Crystal, Symmetry, System, Functional, Remark, Surface energy per unit area [J m-2]
Pd2Ni(001) slab, I4/mmm, 10.9 Å film, WC, doubtful: it includes the strain energy of another functional's geometry, 1.78
FeNi6(10-11) slab, R-3, 8.2 Å film, r2SCAN+rVV10, -, 2.98
Y6As5Bi, C2/m, "(010) surface, 18.6 Å film", optB88-vdW, doubtful: it includes the strain energy of another functional's geometry, 1.58
CoPt4Ni4(100) slab, I4/mmm, 11.9 Å film, DFT-HSE06, doubtful: it includes the strain energy of another functional's geometry, 1.83
Hf2TiN3(100) slab, P21/m, 5.4 Å film, DFT-PBEsol, -, 2.95
Y5AsSb4(100) slab, I4/mmm, 6.4 Å film, SevenNet-0 (machine-learned potential), -, 0.99
TaWN2(110) slab, Cmc21, 12.2 Å film, PET-OMAD-S (machine-learned potential), -, 2.46
Sc2Co3Ga(10-10) slab, P63/mmc, 4.3 Å film, HISS, doubtful: it includes the strain energy of another functional's geometry, 1.48
arsenopyrite-type RhP2(100) slab, P21/c, 15.8 Å film, optB88-vdW, doubtful: it includes the strain energy of another functional's geometry, 1.28
TaCo3, P63/mmc, "(0001) surface, 4.1 Å film", PET-OMat-S (machine-learned potential), -, 2.36
MgZrN2(101) slab, I41/amd, 16.0 Å film, DFT (LDA), -, 1.80
Ti5Co3Al2(101) slab, P4/mmm, 11.3 Å film, BEEF-vdW, doubtful: it includes the strain energy of another functional's geometry, 2.24
BaBiS2F(100) slab, P4/nmm, 4.2 Å film, SevenNet-l3i5 (machine-learned potential), -, 0.24
V2In(110) slab, I4/mmm, 8.9 Å film, optB88-vdW, doubtful: it includes the strain energy of another functional's geometry, 1.83
Cd3O2S, Cc, "(010) surface, 11.3 Å film", DFT-PBEsol, -, 0.57
AgNO3, P21212, "(001) surface, 15.3 Å film", DFT-HSE06, -, 0.17